CNC adsorbed on the Ni(111) surface | RPBE//rev-vdW-DF2 (remark: the same calculation in rev-vdW-DF2 missed its lab check) | reaction energy to form it from the gases CH4, NH3 and H2: 5.55 eV